Simulation summary

KW2As2 [I4/mmm, No. 139], (001) surface plane, another cut by r²SCAN => E_surf 0.83 J/m^2
Mo(III) impurity center in a Cs2NaInCl6 host by our DFT code and PySCF (periodic CASCI) => ²E excitation energy 1.184 eV, Stokes shift (4T2) 0.617 eV, energy of the emitted photon 1.184 eV
Ge in Si(001) under +2.7% strain exposed to Sb at Δμ_Sb = −0.48 eV by r²SCAN => surface energy γ 0.767 J/m^2, threshold chemical potential for clearing -1.13 eV, distance to the nearest phase transition 0.61 eV
ScCl [R-3m, No. 166] by r²SCAN+rVV10 => mean atomic volume 22.9 Å³/atom
CdAlBSe4 [I-4] by G0W0 from r²SCAN => smallest direct energy gap from single-shot GW with r²SCAN orbitals and eigenvalues 3.34 eV, direct QP gap minus fundamental QP gap (G_0W_0 from r2SCAN) 0.00 eV
SrBe2N2 [P-3m1, No. 164] by r²SCAN => density ρ 4.35 g/cm3, cohesive energy Ec 4.73 eV atom⁻¹
alpha-UO3 [P-3m1, No. 164] by r²SCAN => E_f -3.17 eV atom⁻¹; vs experiment: UO3 (phase not stated): formation enthalpy -294 kcal/mol (298 K)
BaPr4Ni5 [Cmcm, No. 63], (010) surface plane, no spin by r²SCAN => E_surf 0.17 J/m^2
RaCu2S2 [C2/m, No. 12] by r²SCAN => E_f -1.05 eV atom⁻¹
type-B IrSi2 on silicon doped at 3 × 10²⁰ cm⁻³ with indium occupying 1/3 of the sites in plane 2 by our DFT code (LDA) => n-type barrier height φBn 0.219 eV, separation work 2.88 J/m^2, penetration of EF into the bands of the slab 0.00 eV, log₁₀ ρc,p -8.90 Ω cm²
RbLaO2 [R-3m] by PET-MAD, harmonic, on a structure that the potential relaxed and DFT didn't => frequency of the softest zone-centre optic mode with a machine-learning interatomic potential (negative when imaginary) 55 cm-1, MLIP highest zone-center phonon frequency without the non-analytical correction 399 cm-1, MLIP-predicted frequency of the softest cell-doubling mode (negative for an unstable mode) 34 cm-1, largest imaginary phonon frequency from a machine-learning potential (given as negative, 0 if none) 0 cm-1, highest phonon wavenumber calculated with a machine-learning force field 482 cm-1, first moment of the normalised phonon DOS from a machine-learned potential 194 cm-1
β-ZrNCl, gap: HSE06 by the Bethe-Salpeter equation (on r²SCAN's bands) => BSE binding energy of the lowest singlet exciton 0.425 eV, exciton singlet–triplet splitting 41.0 meV